Computed values

r²SCAN gives Zr₃TiN₄ (P3̄m1, #164) an atomic volume of 11.4 Å^3/atom.
r2SCAN+rVV10 gives Mg₃CdTe₄ (P4̄m2, #115) a lattice thermal conductivity along the a axis at 300 K from the Boltzmann transport equation with r2SCAN of 6.60 W/mK, a lattice thermal cond. κ_latt ∥ b (T = 300 K, r2SCAN, Boltzmann eq.) of 6.60 W/mK, a c-axis lattice thermal conductivity at 300 K from the Boltzmann transport equation with r2SCAN of 4.83 W/mK, a κ-weighted median phonon MFP (r2SCAN, BTE, 300 K) of 122.8 nm, an isotope-pure κph at T = 300 K, averaged over directions (BTE, r2SCAN) of 6.16 W/mK and a τ_4ph⁻¹/τ_tot⁻¹ for heat-carrying modes (r2SCAN-BTE, T = 300 K) of 18.2 %.
r2SCAN with independent particles and HSEsol's gap, where absorption reaches 1 per μm gives cadmium germanium diphosphide chalcopyrite (gap: own, wavelength: 589, thickness: 500) a threshold energy hν for an absorption coefficient of 1 per micron of 1.97 eV.
r2SCAN+rVV10 predicts that NbS₂BrCl (P1̄, #2) has a compression modulus of 29 GPa.